DFT results

Task: estimate the DFT-r2SCAN result for CeGePt<sub>2</sub>Si (space group P4/nmm).
Answer: ΔE<sub>f</sub> -1.09 eV atom⁻¹

Q: What does r2SCAN+U+rVV10 give for Al<sub>2</sub>Br<sub>8</sub>Fe (space group C2/m)?
A: The average volume per atom is 30.1 A^3/atom.